DFT results

1. Cd₂ClP₃ (space group C2/c, #15), (001)-oriented surface, 15.1 Å film: PBE workfunction 5.06 eV